Computed values

optB88-vdW//r2SCAN+rVV10 predicts that the reaction [C4H9S]* + Hf(OtBu)4 → OtBu* + [C4H9S]Hf(OtBu)3 (Hf(OtBu)4 = tetrakis(tert-butoxo)hafnium) at a full inhibitor layer of butanethiol (bound by BuSH → C4H9S* + ½ H2; 5.7 per nm²) on bare Ru(0001) surface (cell footprint 1.57 nm²) (remark: not checked against measurements; a surface atom is drawn up, over an unknown barrier; an inhibitor lifts off the surface, over an unknown barrier; from a constrained structure, not a true saddle) has a transition-state energy relative to the separated reactants of 6.84 eV and a surface reaction barrier starting from the adsorbed state of 7.92 eV.

PBE0-D3(BJ) on r2SCAN+rVV10 geometries predicts that the reaction Si-O + H2O → Si-OH + H-O of one molecule with one Si-O bond in normal-density amorphous SiO₂ generated by bond switching (one bond selected for low ETS, r = 1.62 Å, CN(attacked Si) = 4 O, CN(leaving O) = 2 Si, θ(Si–O–Si) = 122°) (remark: barely checked against measurements; the glass is a bond-switching model; probably about 0.2 eV too low, to judge by coupled cluster on molecules; the attacked bond doesn't fully break) has a transition-state energy relative to the gas-phase molecule and pristine glass of 0.38 eV and an ETS − E(lowest state of the molecule beside the bond) of 0.91 eV.

HSE06-D3(BJ)//r2SCAN+rVV10 gives the reaction WF6 → WF5* + F* at a full inhibitor layer of acetic acid (bound by AcOH + NH2* → C2H3O2* + NH3; 4.3 per nm²) on amorphous Si₃N₄ film surface with NH₂ and NH site densities of 4.3 and 4.3 nm⁻², respectively (cell footprint 1.16 nm²) (remark: not checked against measurements; its edge-sharing tetrahedra may be unusually reactive; one patch of a glass that a learned potential made; the slab has a lower form) a transition-state energy relative to the separated reactants of -0.11 eV, a surface reaction barrier starting from the adsorbed state of 0.40 eV, a change in transition-state energy on inhibition, inhibited minus uninhibited, most favourable site on each surface of 0.38 eV and a final-state energy with products adsorbed, relative to reactants at infinite separation of -0.80 eV.

HSE06-D3(BJ)//r2SCAN+rVV10 predicts that the reaction O-H* + Hf(NMe2)4 → O-Hf(NMe2)3* + HNMe2 (Hf(NMe2)4 = tetrakis(dimethylamido)hafnium) at a full inhibitor layer of acetylacetone (enol) (bound by Hacac + OH* → C5H7O2* + H2O; 3.3 per nm²), less one molecule per cell, on amorphous HfO₂ with 6.7×10¹⁴ OH/cm² (cell footprint 1.19 nm²) (remark: not checked against measurements; a surface atom is drawn up, over an unknown barrier; an unconfirmed saddle; one patch of a glass that a learned potential made) has a transition-state energy relative to the separated reactants of 0.69 eV, a surface reaction barrier starting from the adsorbed state of 1.51 eV and a change in transition-state energy on inhibition, inhibited minus uninhibited, most favourable site on each surface of 2.75 eV.

rev-vdW-DF2//r2SCAN+rVV10 gives the reaction Mo(PhEt)2 → C16H19Mo* + H* (by C-H scission; Mo(PhEt)2 = bis(ethylbenzene)molybdenum) at a full inhibitor layer of butanal (bound by butanal → C4H7O* + ½ H2; 4.0 per nm²) on bare W(110) surface (cell footprint 1.48 nm²) (remark: not checked against measurements) a transition-state energy relative to the separated reactants of 1.58 eV, a surface reaction barrier starting from the adsorbed state of 2.25 eV, a change in transition-state energy on inhibition, inhibited minus uninhibited, most favourable site on each surface of 4.83 eV and a final-state energy with products adsorbed, relative to reactants at infinite separation of 0.70 eV.

optB88-vdW//r2SCAN+rVV10 predicts that the reaction Mo(MeCp)(CO)2(NO) → Mo(MeCp)(CO)(NO)* + CO (Mo(MeCp)(CO)2(NO) = dicarbonyl(methylcyclopentadienyl)(nitrosyl)molybdenum) at a full inhibitor layer of acetylacetone (enol) (bound by Hacac + OH* → C5H7O2* + H2O; 3.6 per nm²), less one molecule per cell, on amorphous Al₂O₃ with 7.2×10¹⁴ OH/cm² (cell footprint 1.11 nm²) (remark: not checked against measurements; one patch of a glass that a learned potential made; the slab has a lower form) has a transition-state energy relative to the separated reactants of 1.20 eV, a surface reaction barrier starting from the adsorbed state of 2.06 eV, a change in transition-state energy on inhibition, inhibited minus uninhibited, most favourable site on each surface of 1.16 eV, a final-state energy with products adsorbed, relative to reactants at infinite separation of 1.05 eV and a reaction energy to the fully separated products, referenced to the separated reactants of 1.22 eV.